Computed values

When Ni2Pd13 (P-1) is calculated with hybrid DFT (HSE06), the calculated E_g is 0.0 eV. When rhombohedral MoLiO₂ (#166) is calculated with r2SCAN+U, the calculated E_g is 3.4 eV. When triclinic Cu₂Li₂Br₅ (#2) is calculated with hybrid DFT (HSE06), the calculated E_g is 0.7 eV. When rhombohedral Ni₃CaCs₄F₁₂ (#166) is calculated with hybrid DFT (HSE06), the calculated E_g is 6.3 eV. We ran r2SCAN+rVV10 on C10H22PPt (P-1) and found that its calculated E_g is 3.4 eV. We ran hybrid DFT (HSE06) on monoclinic C₆H₁₆Br₄Cu₂N₂ (#14) and found that its calculated E_g is 4.0 eV. When tetragonal Sc₃Th₅ (#123) is calculated with DFT (r2SCAN), the calculated E_g is 0.0 eV. When monoclinic PtCuLa₂O₆ (#12) is calculated with hybrid DFT (HSE06), the calculated E_g is 2.8 eV. We ran hybrid DFT (HSE06) on trigonal Ce₂Cs₂SeS₃ (#156) and found that its calculated E_g is 3.0 eV. We ran hybrid DFT (HSE06) on cubic TiBa₄As₄ (#218) and found that its calculated E_g is 1.6 eV. When tetragonal ZnTl₂SiSe₄ (#121) is calculated with hybrid DFT (HSE06), the calculated E_g is 1.0 eV. We ran hybrid DFT (HSE06) on orthorhombic Sc₄SrS₆ (#63) and found that its calculated E_g is 0.0 eV. When tetragonal SnInPt₅ (#123) is calculated with DFT (r2SCAN), the calculated E_g is 0.0 eV. When trigonal CdHoRbBr₆ (#163) is calculated with hybrid DFT (HSE06) (remark: 4f levels left out), the calculated E_g is 4.7 eV. We ran hybrid DFT (HSE06) on monoclinic Np₂YRb₃S₆ (#12) and found that its calculated E_g is 1.5 eV. When LiCu2F6 (P42/mnm) is calculated with hybrid DFT (HSE06), the calculated E_g is 1.5 eV.